Computed values

ferroelectric orthorhombic HfO2, pair made of C incorporated on the O sublattice and Ta incorporated on the Hf sublattice, charge -1, at a 4-fold site of O, C1 symmetry, atom: the defect's C, with 1 Ta, 3 Hf and 4 O as neighbours by r2SCAN meta-GGA => on-site IFC along the stiffest principal axis (rest of the lattice fixed) 35.7 eV/Å², on-site force constant along the intermediate principal axis (all other atoms fixed) 19.3 eV/Å², smallest eigenvalue of the on-site force-constant matrix with all other atoms held fixed 16.2 eV/Å²
β-Si3N4, pair made of C incorporated on the Si sublattice and Hf incorporated on the Si sublattice, charge 0, C1 but nearly Cs symmetry, atom: the defect's C, with 3 N as neighbours by r2SCAN meta-GGA => on-site IFC along the stiffest principal axis (rest of the lattice fixed) 54.9 eV/Å², on-site force constant along the intermediate principal axis (all other atoms fixed) 43.9 eV/Å², smallest eigenvalue of the on-site force-constant matrix with all other atoms held fixed 17.3 eV/Å²
c-Si, pair made of substitutional B and substitutional Bi, charge 0, C3v symmetry, atom: the defect's B, with 3 Si and 1 Bi as neighbours by r2SCAN meta-GGA => on-site IFC along the stiffest principal axis (rest of the lattice fixed) 14.3 eV/Å², on-site force constant along the intermediate principal axis (all other atoms fixed) 14.3 eV/Å², smallest eigenvalue of the on-site force-constant matrix with all other atoms held fixed 8.91 eV/Å²
4H-SiC, pair made of B incorporated on the Si sublattice and a H interstitial defect, 4H polytype, charge 0, C3v symmetry, atom: the defect's H, with 1 C as neighbours by r2SCAN meta-GGA => on-site IFC along the stiffest principal axis (rest of the lattice fixed) 32.8 eV/Å², on-site force constant along the intermediate principal axis (all other atoms fixed) 1.43 eV/Å², smallest eigenvalue of the on-site force-constant matrix with all other atoms held fixed 1.41 eV/Å², harmonic zero-point energy difference (H minus D) 74 meV
quartz (SiO2) (P3221), pair made of a H interstitial defect and the O self-interstitial, charge 0, C1 symmetry, atom: the defect's O, with 1 H, 1 Si and 2 O as neighbours by r2SCAN meta-GGA => on-site IFC along the stiffest principal axis (rest of the lattice fixed) 50.7 eV/Å², on-site force constant along the intermediate principal axis (all other atoms fixed) 9.47 eV/Å², smallest eigenvalue of the on-site force-constant matrix with all other atoms held fixed 7.71 eV/Å²
α-Al2O3 (R-3c), pair made of Cl incorporated on the O sublattice and a H interstitial defect, charge +2, C1 symmetry, atom: the defect's H, with 1 O as neighbours by r2SCAN meta-GGA => on-site IFC along the stiffest principal axis (rest of the lattice fixed) 38.2 eV/Å², on-site force constant along the intermediate principal axis (all other atoms fixed) 5.65 eV/Å², smallest eigenvalue of the on-site force-constant matrix with all other atoms held fixed 3.12 eV/Å², harmonic zero-point energy difference (H minus D) 95 meV
monoclinic ZrHfO4 (Pc), H interstitial defect, polar orthorhombic phase, Hf and Zr in alternate (001) planes, charge -1, C1 symmetry, atom: the defect's H, with 1 Zr, 2 Hf and 5 O as neighbours by r2SCAN meta-GGA => on-site IFC along the stiffest principal axis (rest of the lattice fixed) 8.91 eV/Å², on-site force constant along the intermediate principal axis (all other atoms fixed) 6.06 eV/Å², smallest eigenvalue of the on-site force-constant matrix with all other atoms held fixed 4.16 eV/Å², harmonic zero-point energy difference (H minus D) 70 meV
hexagonal GaN, pair made of Mg incorporated on the Ga sublattice and a H interstitial defect, charge 0, Cs symmetry, atom: the defect's H, with 1 N as neighbours by r2SCAN meta-GGA => on-site IFC along the stiffest principal axis (rest of the lattice fixed) 38.1 eV/Å², on-site force constant along the intermediate principal axis (all other atoms fixed) 3.76 eV/Å², smallest eigenvalue of the on-site force-constant matrix with all other atoms held fixed 3.56 eV/Å², harmonic zero-point energy difference (H minus D) 92 meV